Computed values

## TiSiC₂ (P6₃mc), uniaxial strain ∥ [0001]: +3%, transverse dimensions constant
PBE0 results
calculated bandgap: 2.63 eV